Computed values

At the PET-OMat-S (machine-learned potential) level, rhombohedral GaAuSr2 (R3m, No. 160) shows a lowest ω_opt(Γ) (< 0 if imaginary) of 69.15 1/cm.
At the PET-OMat-S (machine-learned potential) level, TiTaNi2Al4 (Pmm2) shows a lowest ω_opt(Γ) (< 0 if imaginary) of 51.10 1/cm.
At the PET-OMat-S (machine-learned potential) level, trigonal Fe5Ge (P-3m1, No. 164) shows a lowest ω_opt(Γ) (< 0 if imaginary) of 145.4 1/cm.
At the PET-OMat-S (machine-learned potential) level, cubic RuTiSr2O6 (Fm-3m, No. 225) shows a lowest ω_opt(Γ) (< 0 if imaginary) of -37.48 1/cm.